DFT results

At the r2SCAN level, NiAl (CsCl structure) Σ3 (111)[1-10] STGB containing Cl substituted for Al (solute coverage of 7.04 nm⁻²) (remark: the solute changed the boundary's structure; the solute may have parted the grains) shows a d_min(Cl-Ni) of 2.22 Å, a Bader charge on the chlorine solute of -0.63 e and a change in grain boundary normal expansion with respect to the clean boundary of 1.88 Å.